ordered Hf0.5Zr0.5N (#123), in the HfZrC2 lattice by DFT (PBEsol) -> bulk resistivity at room temperature 15.9 micro-ohm cm
Pt (#225) by DFT (PBEsol) -> bulk resistivity at room temperature 8.3 micro-ohm cm [experiment: resistivity = 10 μΩ cm (293 K, wire)]
white tin (Sn), P = 8 GPa by DFT (PBEsol) -> bulk resistivity at room temperature 5.9 micro-ohm cm [experiment: Sn (β (white tin), tetragonal, I41/amd) at ambient pressure: resistivity = 11.5 μΩ cm (293 K)]
C15 SrAl2 by r2SCAN meta-GGA -> bulk resistivity at room temperature 17.1 micro-ohm cm